DFT results

At the r²SCAN level, Co3Ga (I4/mmm) shows a mean Bader charge (Co) of -0.06 e and a mean Bader charge (Ga) of 0.19 e. At the r²SCAN level, In$_{3}$Lu$_{5}$ (P6$_{3}$/mcm, no. 193) shows a mean Bader charge (Lu) of 1.24 e and a mean Bader charge (In) of -2.07 e.